Crystal & Space group & Method & Volume scaling exponent of the magnetic moment & Bulk modulus under hydrostatic loading [GPa] \\
\hline
tetragonal Fe$_{4}$CoSi & P4/mmm & r²SCAN & 0.86 & 193 \\
orthorhombic NbVMn & Imma & r²SCAN & 3.38 & 161 \\
hexagonal Ti$_{3}$Fe$_{2}$Ga$_{3}$ & P-62m & r²SCAN & 2.80 & 117 \\
MgMnVS4 & Imm2 & r²SCAN & 0.33 & 78.5 \\